BrCa2NiO3 (P4/nmm) by HSE06+D3(BJ) => volume 14 Å³/atom
AlNZr3 (Cmcm) by DFT (r2SCAN) => volume 17 Å³/atom
MoNb4Re (Cmmm), pressure: 6 GPa by PET-OMat-S (machine-learned potential) => volume 17 Å³/atom
CaNiSi2 (R-3m) by PET-OMat-S (machine-learned potential) => volume 18 Å³/atom